| Crystal | Space group | System | Functional | Anharmonicity measure σ^A at 300 K without zero-point motion (SCPH, machine-learned potential) |
|---|---|---|---|---|
| trigonal Ag₂Mg₅Cd₃Br₁₈ | P321 | temperature: 300 | PET-OMAD, anharmonic (SCPH), on a structure that the potential relaxed and DFT didn't | 0.36 |